Computed values

A missing barium atom (VBa) in Ba₃NF₃ (P2₁/m, No. 11) (Wyckoff 2e, x = 0.22, y = 0.25, z = 0.92) was studied in r²SCAN with HSE06 band edges (remark: further charges may be stable), where its charge-state transition level (-/2-) referenced to the VBM equals 0.75 eV and its charge-state transition level (-/2-) under the CBM equals 1.52 eV.